With HISS, we obtain for Ti at the Al position (Ti_Al) in rhombohedral lanthanum aluminum oxide (R3̄c) (net magnetization 0 μB (q = +1), 1 μB (q = 0)) (remark: from an extrapolated curve; such barriers missed their lab check, and real ones can be far lower) a ΔEb for electron capture, q = +1 (classical, from potential energy curves along the configuration coordinate) of 0.13 eV.

Calculations on the complex formed by Sc at the Hf position and an O vacancy defect (Sc_Hf–Vac_O) in ordered Hf₀.₅Zr₀.₅O₂ (Pc) (polar orthorhombic, layer-by-layer Hf/Zr ordering on (001), defect charge +1, O site (nearest neighbors: 2 Hf at 2.04–2.13 Å, 1 Zr at 2.17 Å)) with r²SCAN (remark: such values missed their lab check) yield an O 1s XPS binding energy shift from the pristine host (initial-state approximation, one atom 3.8 Å away from the defect center) of 0.16 eV, an O 1s XPS binding energy shift from the pristine host (initial-state approximation, one atom 4.9 Å away from the defect center) of 0.36 eV, an O 1s binding energy shift from the defect-free crystal in the initial-state approximation, for one atom 5.0 Å from the defect centre (lower value of 2 site types at this distance) of 0.27 eV and an initial-state ΔEB(O 1s) w.r.t. perfect crystal (one atom at r = 5.0 Å from defect center, higher-valued of 2 site types at this r) of 0.39 eV.

With r2SCAN+rVV10, we obtain for zinc blende Al0.75Sc0.25N with Mg on 4.17% of the cation sites and Zr on 4.17% of the cation sites (stress-free, one quasi-random Al32Sc12Zr2Mg2N48 cell) (remark: not checked against measurements) an a-axis length of 4.529 Å.

With HSE06 on r2SCAN geometries, we obtain for an O atom (bonded to 1 Ga and 2 Zn; 2.84 Å from the defect) at interstitial H (charge +1; as a hydroxyl; nearest metals Zn at 2.3 Å, Ga at 2.3 Å, Zn at 2.4 Å, Ga at 2.6 Å and Ga at 2.6 Å) in Ga-Zn-O in the amorphous phase (Ga:Zn at. ratio 1:1) (remark: such values missed their lab check; a learned potential made the glass) a ¹⁷O quadrupolar coupling constant C_Q of 4.53 MHz.

Calculations on the gas-phase oxidative addition Ir(hfac)(CO)2 + CH3OH → IrH(CH3O)(hfac)(CO)2 (hfac: hexafluoroacetylacetonate) with r2SCAN-D4//ωB97X-D3(BJ) (remark: the same calculation in ωB97M-V missed its lab check on activation energies) yield a singlet TS enthalpy relative to isolated reactants (T = 298 K) of 128.1 kJ mol⁻¹.

Calculations on an excess Ga atom in non-crystalline NbN (atom relaxed after insertion at the largest voids, unweighted mean over sites) with r²SCAN (remark: not checked against measurements; a learned potential made the glass; an estimate, as the glass settled further at some sites) yield a solution energy referenced to bulk Ga of 0.97 eV.

Calculations on the reaction O-H* + WF6 → O-WF5* + HF (first ligand exchange) on GaN(0001) with three quarters of the topmost Ga atoms bearing OH and the remaining quarter bearing H₂O (in-plane supercell area 1.05 nm²) with ωB97M-V//r2SCAN+rVV10 (remark: r2SCAN+rVV10 missed its lab check on barriers; a higher saddle may lie on the way; other bonds change too; the polar slab has an unscreened field) yield an Ea (relative to the adsorbed state) of 1.05 eV, a ΔE‡ measured from the infinitely separated reactants of -0.51 eV, an Ea,rev (from an intermediate) of 1.09 eV and an effective energy barrier including the desorption step (largest climb from any state to any later state) of 1.05 eV.

With r2SCAN+rVV10, we obtain for Ga/Hf(0001) (single adatom) (remark: this method missed its lab check on metal adatoms; the slab's magnetism may be an artefact) an adatom adsorption energy, E_ads = E(slab+atom) − E(slab) − E(atom) of -3.631 eV.

With r2SCAN+rVV10, we obtain for S-adsorbed ZrN(100) (θ = 9.5 S/nm², initially adsorbate-free surface) (0.84 nm² slab cell) (remark: a rebuilt layer, which a real surface needn't reach; the slab may be too thin) a q_S from Bader charge analysis, averaged over added S with 3 Zr in the first coordination shell of -0.99 e and an average S–Zr bond length of added S bonded to 3 Zr of 2.547 Å.

With rev-vdW-DF2, we obtain for the reaction Al(CH₃)₂BrCl* → Al(CH₃)BrCl* + CH₃* on Al-terminated D0₂₃-ZrAl₃(110) (remark: this method puts whole depositions too far uphill) a ΔEr (each adsorbed species calculated separately) of -0.47 eV.

Calculations on the reaction AlH3(N(CH3)3)* → AlH2(N(CH3)3)* + H* on Al-terminated γ-TiAl(110) precovered with 8.8 CH3 per nm² (slab cell with a surface area of 1.37 nm²) with harmonic transition-state theory on rev-vdW-DF2 (remark: this method missed its lab check on clean surfaces' barriers; the surface itself rearranges; counts from the reactant's rearranged layer; the search may have missed a lower arrangement of the layer; may include a further rebuilding of the surface; the layer is metastable; may be too fast, as any rise to the separated fragments isn't counted) yield a log10 γ (reaction probability per gas-phase collision with the surface, no blocking by the layer, 300 °C) of -0.1.

With PBEsol with a finer k-mesh on r2SCAN+rVV10 geometries, we obtain for a shorted capacitor of wurtzite Al0.67Sc0.33N (0001) between Pt(111) electrodes (8 cation planes thick, ordered alloy with zigzag chains of the rarer cation, fcc Pt strained to fit the film, single domain, with In in place of all the outermost cations at its top interface, at the bottom electrode) (remark: the same calculation in r2SCAN+rVV10 missed its lab check; a band edge is near the Fermi level in r2SCAN+rVV10, so carriers may spill into the film; an interface reacted; includes any change in the interface's bonding) an electron barrier change ΔΦn upon polarization switching (away from the electrode minus toward it) of -0.05 eV.